{"compound": "RbK4AuP2", "space_group": "R-3m", "method": "PBEsol", "calculated band gap [eV]": 1.1}
{"compound": "HgAlSBr", "space_group": "P3m1", "method": "LDA", "formation energy [eV/atom]": -0.9}